Simulation summary

With DFT (r2SCAN), we obtain for Sc2InAl3N6 (scandium indium aluminum nitride) (#164) (remark: without LO-TO splitting) a maximum zone-center phonon frequency (no LO-TO splitting) of 759 cm-1.